Sm4HoN5 in I4 by r2SCAN shifted to the HSE06 gap → refractive index at 589 nm (E ⊥ c) 2.81, real part of the refractive index for E ∥ c at 589 nm 2.85